Simulation summary

r2SCAN+rVV10//rev-vdW-DF2 gives the reaction cyclo[CH2CH2CH2CHCH]* → cyclo[CH2CH2CHCHCH]* + H* on Al-terminated D023-ZrAl3(110) (remark: the same calculation in rev-vdW-DF2 missed its lab check) an E_TS − E_IS, with the adsorbed reactant as initial state of 1.07 eV and a TS energy vs. gas-phase reactant of 0.08 eV. DFT-HSE06 predicts that a complex of magnesium at the silicon position and vanadium at the silicon position in 4H-SiC (4H polytype, charge -2, spin 1/2, on the quasi-cubic site of Si and the quasi-cubic site of Si, about C1 symmetry, nucleus: Si with 4 C at 1.85 to 1.89 Å, 3.1 Å from the atom with the most spin) (remark: the isotropic part lacks core polarization) has a ²⁹Si A-tensor principal component of least magnitude of -23.0 MHz, a median-magnitude eigenvalue of A(²⁹Si) of -23.4 MHz and a ²⁹Si principal hyperfine coupling constant of largest magnitude of -27.7 MHz. DFT-r2SCAN predicts that a Zn atom (bonded to 4 O; 3.75 Å from the defect) at an O vacancy with one H 2.7 Å away (charge -1; as H on metal; the missing O was bonded to 1 In, 1 Ga and 1 Zn; the metals nearest to the vacant site are Ga at 1.6 Å, Zn at 1.7 Å, In at 2.3 Å, Zn at 3.2 Å and Zn at 3.7 Å) in amorphous oxide with a metal composition of In:Ga:Zn = 5:1:6 (remark: such values missed their lab check; a learned potential made the glass; it may ionize in a larger cell; metals trap two of the electrons, and in HSE06 such forms are almost never as stable as charge +1) has a ⁶⁷Zn quadrupole coupling C_Q (eQV_zz/h) of 15.7 MHz and an electric-field-gradient (EFG) asymmetry η of 0.29. r2SCAN molecular dynamics gives the recoil ejection of HfCl from the surface of hydroxylated monoclinic HfO2(001), with 7.6 bridging OH per nm², then modified (OH replaced by Cl: 1.9 per nm²) (kick along the outward normal to the group HfCl as a whole, which has 5 Hf-O bonds to the surface and whose Hf lies 2.25 Å below the highest atom, 1.06 nm² cell at 0 K, one trajectory after a recoil of 20.37 eV, the departing fragment being the kicked atoms with any ligands that hung on them, less any that have broken away) (remark: may be off, as the trajectory didn't conserve energy well) an E_⊥ of the departing fragment at 301.93 fs of 2.12 eV.